First-principles data

Ba₃La₄O₉ [R3], (011̄5) facet | DFT-r2SCAN | surface formation energy 0.76 J m⁻²
L12 VRh₃(110)/fluorite-type NiSi₂(110), lattice match 2 | r2SCAN+rVV10 | interface separation energy 4.42 J m⁻² | shortest interatomic distance across the interface 2.31 Å | junction contact potential -0.530 eV